Computed values

Within DFT-HSE06, monoclinic Rb₂VSeS₂ in C2/m is found to have a calculated least direct gap of 2.16 eV and a calculated band gap with spin-orbit coupling of 1.98 eV.
monoclinic Ba₃CaSb₂O₉ in C2/c was studied in DFT-r2SCAN, where its mean Bader charge (Ba) equals 1.62 e, its mean Bader charge (Ca) equals 1.59 e, its mean Bader charge (Sb) equals 2.97 e and its mean Bader charge (O) equals -1.38 e.
Within r2SCAN+rVV10, rhombohedral Rb₄Ce₃ScSe₈ in R-3m is found to have a field gradient Vzz (Sc) of 0.29 ×10²¹ V/m², a field gradient's asymmetry (Sc) of 0.00, a quadrupole coupling size (Sc) of 1.57 MHz and a highest NQR line (Sc) of 0.336 MHz.
Within DFT-r2SCAN, Cu4O3 in I41/amd is found to have a mean Bader charge (Cu) of 0.84 e and a mean Bader charge (O) of -1.12 e.